{"compound": "clean AlAs(110) surface", "system": "reaction Bi (adatom) + As (top layer) → Bi (top layer) + As (adatom) (incorporation of an adatom), 1.36 nm² cell", "method": "r²SCAN+rVV10", "mean bond length ⟨d(Bi–host)⟩ in the adatom configuration [Å]": 3.08, "mean bismuth–host bond length with bismuth in the outermost layer [Å]": 2.96}